Task: estimate the r2SCAN meta-GGA result for tetragonal Ni4ZrP2 (P4_2/mnm).
Answer: cell volume per atom 12.0 Å³/atom

Q: What does r2SCAN meta-GGA give for tetragonal cesium neptunate (I4/mmm)?
A: The net magnetization is 0.00 Bohr magnetons per atom.